DFT results

Compound & Symmetry & System & Theory & Result \\
\hline
PbZnO$_{2}$ & P4/nmm, tetragonal & +3% isotropic strain within the (001) plane & GGA-PBEsol & volume 18.2 Å³/atom \\
beta-quartz SiO$_{2}$ & - & - & non-SCC DFTB (tight binding) & energy relative to the Ima2 structure 2.24 meV/atom \\